compound & system & method & result \\
\hline
neutral complex [WF$_{4}$(OH)(H$_{2}$O)] in water & octahedrally coordinated, doublet spin state & ωB97M-V/SMD//B3LYP-D4 with no outer waters & smallest Wiberg bond order among the W–F bonds 0.62; max Wiberg BO for W–F bonds 0.69; WBO(W–OH) 1.18; W–OH₂ bond order (Wiberg) 0.37 \\
[WO$_{2}$F$_{2}$(OH)(H$_{2}$O)]− in water & distorted octahedron, spin multiplicity 1 & ωB97M-V/SMD//B3LYP-D4 with no outer waters & smallest Wiberg bond order among the W–F bonds 0.45; max Wiberg BO for W–F bonds 0.56; min. Wiberg BO for W–O(oxo) 1.60; W–O(oxo) Wiberg bond order (max.) 1.63; WBO(W–OH) 0.75; W–OH₂ bond order (Wiberg) 0.17 \\
WOF$_{5}$(OH)²⁻ ion in water solution & pentagonal bipyramid, 2S+1 = 1 & ωB97M-V/SMD//B3LYP-D4 with no outer waters & smallest Wiberg bond order among the W–F bonds 0.44; max Wiberg BO for W–F bonds 0.56; Wiberg bond index (WBI) of the W–oxo bond 1.72; WBO(W–OH) 0.71 \\